First-principles data

## SrCuP2O7 (P21/c, no. 14)
DFT (r2SCAN) results
phonon cutoff frequency: 1208 cm-1
ωLO,max at Γ: 1208 cm-1
phonon band centre: 476 cm-1
first-moment Debye temperature: 913 K
width of the largest phonon bandgap: 160 cm-1
ZPVE: 88.5 meV/atom